* diffusion of the pair of substitutional W and a vacancy on Si sites along the Σ5 (310)[001] symmetric tilt grain boundary in fluorite NiSi2: r2SCAN (remark: not checked against measurements; the defect's lowest form includes an antisite, and might come apart) segregation energy from the same defect in bulk NiSi2 (negative if bound) -0.34 eV